DFT results

## GeO8Si3 (space group Immm)
LDA results
remark: doubtful: it includes the strain energy of another functional's geometry
E_form: -2.84 eV atom⁻¹

## LaLuTi2O6 (space group P4/mmm)
GGA-PBE results
E_form: -3.02 eV atom⁻¹

## O6PbSn2Sr (space group Pmm2)
WC results
remark: doubtful: it includes the strain energy of another functional's geometry
E_form: -1.85 eV atom⁻¹

## Ge2SSe (space group P4/mmm)
rev-vdW-DF2 results
E_form: -0.28 eV atom⁻¹

## HfN3VZr (space group I4mm)
GGA-PBEsol results
E_form: -1.66 eV atom⁻¹

## BInPSb (space group P3m1)
PET-MAD-S 1.6 (machine-learned potential) results
E_form: 0.03 eV atom⁻¹

## Mo4STe7 (space group P3m1)
SCAN results
remark: doubtful: it includes the strain energy of another functional's geometry
E_form: -0.32 eV atom⁻¹

## Al3Ga5N8 (space group Pmm2)
rev-vdW-DF2 results
E_form: -0.55 eV atom⁻¹

## Na6NiO4 (space group Cmc21)
PBE+U results
E_form: -1.40 eV atom⁻¹

## Sc4InN5 (space group I4/mmm)
GGA-PBE results
E_form: -1.44 eV atom⁻¹

## Ca3BeF8 (space group Cmmm)
GGA-PBE results
E_form: -3.44 eV atom⁻¹

## F3N3Pb2Zr2 (space group Pmmm)
r²SCAN results
E_form: -1.71 eV atom⁻¹

## GaIn3Sb4 (space group P3m1)
GGA-PBEsol results
E_form: -0.06 eV atom⁻¹

## AgOSSc (space group I-4m2)
SevenNet-l3i5 (machine-learned potential) results
E_form: -1.41 eV atom⁻¹

## Ag2AsCa2Sb (space group Pmm2)
GGA-PBE results
E_form: -0.63 eV atom⁻¹

## B2FePd (space group I-4m2)
GGA-PBEsol results
remark: doubtful: it includes the strain energy of another functional's geometry
E_form: -0.21 eV atom⁻¹